Simulation summary

Task: estimate the DFT (PBE) result for SrAl2ZrO6 (space group I-42m).
Answer: electron band mass 1.34 mₑ

Q: What does MACE-MPA-0 (machine-learned potential) give for Mg2Co3Ni3C2 (space group P-4m2) ((001)-plane biaxial strain: -3%)?
A: The strain-induced change in total energy is 21.12 meV/atom and the mean biaxial stress (tension positive) is -10.88 GPa.

Task: estimate the DFT (PBE) result for Ba3TiO5 (space group I4/mcm) ((110)-plane biaxial strain: +1%).
Answer: perpendicular strain ε_⊥ along the (110) normal -0.879 %

Q: What does DFT (PBEsol) give for VTiSi4 (space group Amm2)?
A: The ρ is 4.365 g/cm3, the ⟨d_NN⟩ is 2.472 Å, the unit cell dimension a is 3.557 Å, the cell length b is 3.463 Å, the lattice parameter c is 13.04 Å and the ⟨d⟩ from the V site to its 10 NNs is 2.590 Å.

Q: What does DFT-LDA give for MoC (space group P63/mmc) (on the lattice of MoN)?
A: The mean density of states in a window of roughly ±0.2 eV centred on E_F is 0.364 states/eV per atom.

Task: estimate the rev-vdW-DF2 result for NiFe (space group P-6m2).
Answer: enthalpy of formation 0.0 eV/atom

Task: estimate the PET-OMat-S (machine-learned potential) result for Sn3PbGe4Si4 (space group Cm) (uniaxial [010] strain of +1%).
Answer: V/N 27 Å^3/atom

Task: estimate the DFT (PBE) result for MnNi2In (space group Fm-3m) (with the lattice vectors of MnCu2In).
Answer: bulk modulus K 92 GPa

Q: What does DFT (PBEsol) give for ordered Si0.5Ge0.25Sn0.25 (space group Cm)?
A: The unit cell dimension a is 21.18 Å, the cell length b is 4.049 Å, the lattice parameter c is 6.696 Å, the ρ is 4.295 g/cm3, the ⟨d_NN⟩ is 2.433 Å and the β angle of the conventional unit cell is 90.05 deg.

Task: estimate the PET-MAD-S 1.6 (machine-learned potential) result for Cd3SeTe2 (space group P3m1).
Answer: minimum optical phonon frequency ω_min at the Γ point (imaginary modes negative) 23.13 1/cm

Q: What does DFT (PBE) give for Cd4SeTe3 (space group R3m) (at 2 GPa)?
A: The volumetric change is -4.710 %.

Q: What does DFT (PBE) give for SrSc2HfO6 (space group R32)?
A: The calculated E_g is 3.0 eV.

Q: What does PBE+D3(BJ) give for InGaAlP3 (space group P3m1) (remark: doubtful: it includes the strain energy of another functional's geometry)?
A: The enthalpy of formation is -0.4 eV/atom.

Q: What does DFT (PBE) give for Ca2FeMoBi4 (space group P-4m2) (at p = 1.5 GPa)?
A: The unit cell dimension a is 4.394 Å, the lattice parameter c is 10.69 Å, the ρ is 8.594 g/cm3, the ⟨d_NN⟩ is 2.993 Å, the minimum first-shell coordination distance d_min of Mo is 2.802 Å and the first-shell Mo bond distance (max.) is 3.107 Å.

Task: estimate the DFT (PBEsol) result for Au2CuSn3 (space group P63/mmc) (-2.25% biaxial strain in the (0001) plane).
Answer: mean density of states in a window of roughly ±0.4 eV centred on E_F 0.338 states/eV per atom, strain-induced change in total energy 11.66 meV/atom and mean biaxial stress (tension positive) -3.816 GPa

Task: estimate the MACE-MPA-0 (machine-learned potential) result for IrPtGeSi (space group Pm).
Answer: bulk modulus K 191 GPa

Task: estimate the DFT (PBEsol) result for In3P2As (space group P3m1).
Answer: V/N 26 Å^3/atom

Q: What does DFT (PBEsol) give for AgGeAs (space group P4_2/mmc)?
A: The minimum optical phonon frequency ω_min at the Γ point (imaginary modes negative) is -67.33 1/cm.

Task: estimate the r2SCAN meta-GGA result for Cs2YAgF6 (space group Fm-3m).
Answer: minimum optical phonon frequency ω_min at the Γ point (imaginary modes negative) 41.09 1/cm, one-third of the trace of the high-frequency dielectric tensor 2.394, long-wavelength refractive index n_∞ averaged over polarisation directions 1.547 and extraordinary minus ordinary refractive index 0.000

Task: estimate the DFT (PBE) result for titanium orthosilicate (space group R-3m).
Answer: electron band mass 1.26 mₑ

Task: estimate the PET-MAD-S 1.6 (machine-learned potential) result for Cu3Ni3In2Sb2 (space group Pmm2) ((001)-plane biaxial strain: -2.4%).
Answer: V/N 16 Å^3/atom

Task: estimate the PBE+U result for PtFe6Ge2O9 (space group I-42m).
Answer: V/N 14 Å^3/atom

Task: estimate the RPBE result for YZnPb (space group Imma).
Answer: mean density of states in a window of roughly ±0.2 eV centred on E_F 0.714 states/eV per atom

Q: What does DFT (PBEsol) give for ZrWMo2N4 (space group P2/m) (-1% biaxial strain in the (010) plane)?
A: The unit cell dimension a is 4.926 Å, the cell length b is 2.920 Å, the lattice parameter c is 5.685 Å, the ρ is 10.62 g/cm3, the ⟨d_NN⟩ is 2.159 Å and the minimum first-shell coordination distance d_min of N is 2.123 Å.

Q: What does DFT (PBE) give for ordered In0.75Ga0.25As (space group R3m) (uniaxial [0001] strain of +3.6%)?
A: The average Poisson strain is -0.717 %.

Q: What does DFT (PBE) give for Mn2Ni2SiGe (space group Pmc2_1)?
A: The net spin moment is 1.0 μB per atom.

Q: What does r2SCAN meta-GGA give for Na2Cu4S3 (space group C2/m) ((010)-plane biaxial strain: -2.4%)?
A: The strain-induced change in total energy is 6.045 meV/atom and the mean biaxial stress (tension positive) is -2.604 GPa.

Task: estimate the DFT (PBE) result for scandium tantalate (space group Cmmm).
Answer: calculated E_g 2.6 eV

Task: estimate the GFN1-xTB (tight binding) result for a sheet of PbSe (+2.4% biaxial strain in its plane) (remark: without LO-TO splitting).
Answer: maximum zone-center phonon frequency (no LO-TO splitting) 202 1/cm

Task: estimate the DFT (PBEsol) result for BaPbTi2O6 (space group Fm-3m) (remark: doubtful).
Answer: electron band mass 0.60 mₑ

Task: estimate the DFT (PBE) result for Si6GeC5 (space group P31m) ((0001)-plane biaxial strain: +2%).
Answer: calculated E_g 1.4 eV

Task: estimate the DFT-LDA result for Ru3Ni (space group Immm) (at p = 3 GPa).
Answer: mean density of states in a window of roughly ±0.2 eV centred on E_F 1.099 states/eV per atom and mean Fermi speed 3.506 10⁵ m/s